First-principles data

Compound & Symmetry & Theory & Compression modulus [GPa] \\
\hline
hexagonal SnHgBa & P6_3/mmc, no. 194 & r2SCAN+rVV10 & 39 \\
tetragonal Pd2La2O5 & P4_2/m, no. 84 & r²SCAN & 144 \\